Simulation summary

We ran DFT-HSE06 on MnTiSr₂O₆ (P4/mmm) (pressurized to 4 GPa) (remark: not the ground state) and found that its net moment is 0.3 μB per atom.